Calculated properties

[DFT-r2SCAN] Ca2Ni7AlP3 [No. 119]: principal component of the electric field gradient at the calcium site = 1.14 ×10²¹ V/m², calcium electric field gradient (EFG) asymmetry parameter = 0.11, absolute value of the nuclear quadrupole coupling constant of calcium = 1.13 MHz, Ca NQR frequency ν_NQR (highest line) = 0.242 MHz, principal component of the electric field gradient at the aluminum site = 0.02 ×10²¹ V/m²
[r²SCAN+rVV10] Cu2MnAlTe4 [No. 121]: principal component of the electric field gradient at the tellurium site = 13.7 ×10²¹ V/m², tellurium electric field gradient (EFG) asymmetry parameter = 0.14
[DFT-r2SCAN] LaPd2F11 [No. 140]: principal component of the electric field gradient at the lanthanum site = 6.77 ×10²¹ V/m², lanthanum electric field gradient (EFG) asymmetry parameter = 0.00, absolute value of the nuclear quadrupole coupling constant of lanthanum = 33.7 MHz, La NQR frequency ν_NQR (highest line) = 7.22 MHz
[r²SCAN+rVV10] Ag3InCl8 [No. 12]: principal component of the electric field gradient at the indium site = 5.49 ×10²¹ V/m², indium electric field gradient (EFG) asymmetry parameter = 0.38, absolute value of the nuclear quadrupole coupling constant of indium = 103 MHz, In NQR frequency ν_NQR (highest line) = 16.9 MHz
[DFT-r2SCAN] Ti3NiGa2 [No. 123]: principal component of the electric field gradient at the nickel site = -5.47 ×10²¹ V/m², nickel electric field gradient (EFG) asymmetry parameter = 0.00, absolute value of the nuclear quadrupole coupling constant of nickel = 21.4 MHz, Ni NQR frequency ν_NQR (highest line) = 10.7 MHz, principal component of the electric field gradient at the gallium site = -8.42 ×10²¹ V/m², gallium electric field gradient (EFG) asymmetry parameter = 0.00
[DFT-r2SCAN] Ca2Ag3Al [No. 194]: principal component of the electric field gradient at the aluminum site = 0.81 ×10²¹ V/m², aluminum electric field gradient (EFG) asymmetry parameter = 0.00, absolute value of the nuclear quadrupole coupling constant of aluminum = 2.89 MHz, Al NQR frequency ν_NQR (highest line) = 0.866 MHz
[DFT-r2SCAN] YMgGa [No. 194]: principal component of the electric field gradient at the yttrium site = -3.94 ×10²¹ V/m², yttrium electric field gradient (EFG) asymmetry parameter = 0.00, principal component of the electric field gradient at the magnesium site = -0.01 ×10²¹ V/m², principal component of the electric field gradient at the gallium site = -3.27 ×10²¹ V/m², gallium electric field gradient (EFG) asymmetry parameter = 0.00, absolute value of the nuclear quadrupole coupling constant of gallium = 13.5 MHz
[DFT-r2SCAN] Ba5In2As [No. 140]: principal component of the electric field gradient at the indium site = 6.81 ×10²¹ V/m², indium electric field gradient (EFG) asymmetry parameter = 0.69, absolute value of the nuclear quadrupole coupling constant of indium = 127 MHz, In NQR frequency ν_NQR (highest line) = 20.4 MHz, principal component of the electric field gradient at the arsenic site = 4.02 ×10²¹ V/m², arsenic electric field gradient (EFG) asymmetry parameter = 0.00
[DFT-r2SCAN] Tl3ScCr2Se6 [C2/m]: principal component of the electric field gradient at the scandium site = 0.85 ×10²¹ V/m², scandium electric field gradient (EFG) asymmetry parameter = 0.86, absolute value of the nuclear quadrupole coupling constant of scandium = 4.50 MHz, Sc NQR frequency ν_NQR (highest line) = 0.886 MHz, principal component of the electric field gradient at the chromium site = 0.34 ×10²¹ V/m², chromium electric field gradient (EFG) asymmetry parameter = 0.01
[DFT-r2SCAN] MgAl2S4 [No. 62]: principal component of the electric field gradient at the magnesium site = -0.116 ×10²¹ V/m², magnesium electric field gradient (EFG) asymmetry parameter = 0.92, absolute value of the nuclear quadrupole coupling constant of magnesium = 0.557 MHz, Mg NQR frequency ν_NQR (highest line) = 0.149 MHz
[r²SCAN+rVV10] 1T-Sc2CCl2 [No. 164]: principal component of the electric field gradient at the scandium site = 0.27 ×10²¹ V/m², scandium electric field gradient (EFG) asymmetry parameter = 0.00, absolute value of the nuclear quadrupole coupling constant of scandium = 1.43 MHz, Sc NQR frequency ν_NQR (highest line) = 0.306 MHz, principal component of the electric field gradient at the carbon site = 0.055 ×10²¹ V/m², carbon electric field gradient (EFG) asymmetry parameter = 0.00
[r²SCAN+U] CrRhO4 [No. 65]: principal component of the electric field gradient at the chromium site = -4.58 ×10²¹ V/m², chromium electric field gradient (EFG) asymmetry parameter = 0.38, absolute value of the nuclear quadrupole coupling constant of chromium = 16.6 MHz, Cr NQR frequency ν_NQR (highest line) = 8.49 MHz, principal component of the electric field gradient at the rhodium site = -9.31 ×10²¹ V/m², rhodium electric field gradient (EFG) asymmetry parameter = 0.37